Task: estimate the harmonic transition-state theory on RPBE//rev-vdW-DF2 result for the reaction Ru(acac)2(CO)2* → Ru(CH3C(O)CHC(CH2)O)(acac)(CO)2* + H* on Ru(0001) precovered with 5.0 H per nm² (1.59 nm² cell, acac: acetylacetonate) (remark: the search may have missed a lower arrangement of the layer; any barrier to entering the layer is left out; may be too fast, as any rise to the separated fragments isn't counted).
Answer: log10 of the reaction probability per collision from the gas (300 °C, if the layer doesn't block it) -14.4

Task: estimate the harmonic transition-state theory on RPBE//rev-vdW-DF2 result for CO$_{2}$* → CO* + O* on Mo(110) precovered with 5.3 C/nm² (surface cell area 1.12 nm²) (remark: the layer has a lower arrangement that the search missed; the surface itself rearranges; any barrier to entering the layer is left out).
Answer: log10 of the reaction probability per collision from the gas (300 °C, if the layer doesn't block it) 0.0

Q: What does harmonic transition-state theory on optB88-vdW//rev-vdW-DF2 give for the reaction Si3H8* → SiH3SiH2* + SiH3* on Mo/Si-terminated tetragonal MoSi2(110) (remark: the same calculation in rev-vdW-DF2 missed its lab check on barriers; it probably has a faster way to split)?
A: The log10 of the reaction probability per collision from the gas (300 °C) is 0.0.

Task: estimate the harmonic transition-state theory on RPBE//rev-vdW-DF2 result for H abstraction from NH$_{3}$* forming NH$_{2}$* and H* on Ir(111) functionalized with 3.1 acac per nm² (1.61 nm² cell, acac: acetylacetonate) (remark: the layer has a lower arrangement that the search missed; the layer rearranges into a lower form than its reference; the search may have missed a lower arrangement of the layer).
Answer: log10 of the reaction probability per collision from the gas (300 °C, if the layer doesn't block it) -15.6

Q: What does harmonic transition-state theory on r²SCAN+rVV10//rev-vdW-DF2 give for the reaction O2* → 2 O* on Rh(111) precovered with 1.3 (Cp) per nm² (1.57 nm² cell) (remark: the same calculation in rev-vdW-DF2 missed its lab check on clean surfaces' barriers; any barrier to entering the layer is left out; the slab's lower magnetic state isn't used)?
A: The log10 of the reaction probability per collision from the gas (300 °C, if the layer doesn't block it) is 0.0.

Task: estimate the harmonic transition-state theory on optB88-vdW//rev-vdW-DF2 result for the reaction MoCl5* → MoCl4* + Cl* on Si-terminated Mo3Si(110) precovered with 5.2 I per nm² (1.35 nm² cell) (remark: the same calculation in rev-vdW-DF2 missed its lab check on clean surfaces' barriers; any barrier to entering the layer is left out; may be too fast, as any rise to the separated fragments isn't counted).
Answer: log10 of the reaction probability per collision from the gas (300 °C, if the layer doesn't block it) 0.0

Task: estimate the harmonic transition-state theory on RPBE//rev-vdW-DF2 result for the reaction Cu(acac)2* → Cu(acac)* + acac* on Al-terminated θ-CuAl2(001) (acac: acetylacetonate) (remark: the saddle has no imaginary mode on a rigid slab; the surface itself rearranges; it probably has a faster way to split).
Answer: log10 of the reaction probability per collision from the gas (300 °C) 0.0

Task: estimate the harmonic transition-state theory on rev-vdW-DF2 result for C$_{2}$H$_{2}$* → 2 CH* on Si/Ti-terminated Ti$_{5}$Si$_{3}$(0001) (remark: this method missed its lab check on barriers; the saddle has no imaginary mode on a rigid slab; the program warned about an electronic state; the barrier may be too low, as DFT didn't follow the whole path).
Answer: log10 of the reaction probability per collision from the gas (300 °C) 0.0

Q: What does harmonic transition-state theory on RPBE//rev-vdW-DF2 give for the surface reaction Al(C$_{2}$H$_{5}$)$_{3}$(a) → Al(C$_{2}$H$_{5}$)$_{2}$(a) + C$_{2}$H$_{5}$(a) on Al-terminated Al$_{3}$Ti(110) with I preadsorbed at 6.4 atoms nm⁻² (surface cell area 1.4 nm²) (remark: the barrier may be too high, as the path starts above the reactants' lowest state; may be too fast, as any rise to the separated fragments isn't counted)?
A: The log10 of the reaction probability per collision from the gas (300 °C, if the layer doesn't block it) is -40.6.

Q: What does harmonic transition-state theory on optB88-vdW//rev-vdW-DF2 give for Cl loss from TiCl$_{4}$* to form TiCl$_{3}$* and Cl* on the Si-terminated (111) facet of C54-type TiSi$_{2}$ already bearing 17.6 Ti adatoms per nm² (surface cell area 1.36 nm²) (remark: the same calculation in rev-vdW-DF2 missed its lab check on clean surfaces' barriers; the program warned about an electronic state; may be too fast, as any rise to the separated fragments isn't counted)?
A: The log10 of the reaction probability per collision from the gas (300 °C) is 0.0.

Task: estimate the harmonic transition-state theory on RPBE//rev-vdW-DF2 result for the reaction HCN* → CN* + H* on Al/Ni-terminated NiAl(110) precovered with 7.5 Al(CH3) per nm² (0.94 nm² cell) (remark: the barrier may be too high, as the path starts above the reactants' lowest state; the saddle has no imaginary mode on a rigid slab; the layer rearranges into a higher form than its reference, and a lower one may exist; may be too fast, as any rise to the separated fragments isn't counted).
Answer: log10 of the reaction probability per collision from the gas (300 °C, if the layer doesn't block it) -22.8